Computed values

Calculations on Ac<sub>2</sub>HfN<sub>2</sub>S<sub>2</sub> in I4/mmm, #139 (+1.5% uniaxial strain parallel to [001]) with MN15-L (remark: doubtful) yield a harmonic average of the effective mass of holes over crystal directions of 0.381 m0.
With vdW-DF2, we obtain for C<sub>6</sub>H<sub>2</sub>B<sub>2</sub>Cl<sub>2</sub>O<sub>4</sub> in P-1, #2 (at a pressure of 4 GPa) a calculated lowest direct band-gap energy E<sub>dir</sub> of 3.463 eV.
With DFT (r2SCAN), we obtain for F<sub>3</sub>HLi<sub>4</sub> in Pm-3m, #221 (-1.5% uniaxial strain parallel to [111]) a strain energy of 1.300 meV atom⁻¹ and a uniaxial stress σ (positive in tension) of -2.409 GPa.
Calculations on Ir<sub>7</sub>Ni in Fm-3m, #225 with DFT (r2SCAN) yield a net magnetization of 0.3 μB per atom.